When a (001)-cut slab of BaNiGe (roughly 8 angstroms thick, using the ordered phase's crystallographic axes) is calculated with GGA-PBEsol, the average DOS within approximately ±0.2 eV of the Fermi level is 0.869 states/eV per atom.
When a (001) slab of monoclinic TiNb10 (space group C2/m) (6.2 Å thick) is calculated with r2SCAN+D3(BJ)-ATM, the average DOS within approximately ±0.2 eV of the Fermi level is 1.095 states/eV per atom.
We ran r2SCAN+D3(BJ) on cubic Sc6In2O (space group Fm-3m) and found that its average DOS within approximately ±0.2 eV of the Fermi level is 1.087 states/eV per atom.
We ran r²SCAN on a (10-11)-cut slab of AuAg4 (approx. thickness: 10 Å, orientation: {733} (parent cubic basis), substitution: In for outermost Ag) and found that its average DOS within approximately ±0.2 eV of the Fermi level is 0.316 states/eV per atom.
When a (010) slab of orthorhombic TaRhP (space group Pnma) (5.6 Å thick) is calculated with r2SCAN+SOC, the average DOS within approximately ±0.2 eV of the Fermi level is 0.646 states/eV per atom.
When a (10-10) slab of trigonal Sr2Ni3 (space group P-3m1) (3.5 Å thick) is calculated with PBEsol+SOC, the average DOS within approximately ±0.2 eV of the Fermi level is 1.107 states/eV per atom, the maximum spin magnetic moment on a single atom is 0.468 Bohr magnetons and the maximum absolute local orbital moment is 0.045 Bohr magnetons.
When a sheet of TaW2S6 (space group Cm) (1 layer) is calculated with LDA, the average DOS within approximately ±0.2 eV of the Fermi level is 0.308 states/eV per atom.
We ran r2SCAN+D3(BJ) on orthorhombic Ti3Sn and found that its average DOS within approximately ±0.2 eV of the Fermi level is 0.852 states/eV per atom.